DFT results

We ran LDA on r2SCAN+rVV10 geometries on a freestanding (001)-oriented monoclinic Hf0.5Zr0.5O2 (P21/c) thin film with a thickness of 6 cation layers (2×1 cell with Hf and Zr in alternating planes, unpassivated surfaces, 2 La replacing Hf and 1 O vacancy per 53-Å² cell, dopants centrally placed) (remark: not checked against measurements) and found that its E_sol (from h-La2O3, releasing m-HfO2) is 0.308 eV per La. When a slab model of the orthorhombic Pca21 ZrO2 (001) surface (free-standing, 6 cation layers) (polar axis c, each 1 by 2 cell of 53 Å² takes up 2 OH⁻ on the positive face and as many H⁺ on the negative, and has 1 O vacancy plus mid-film doping with 2 La for Zr) is calculated with r2SCAN+rVV10 (remark: not checked against measurements; the doped film is only metastable; includes a rearrangement of a face), the E_sol (from h-La2O3, releasing m-ZrO2) is 0.126 eV per La.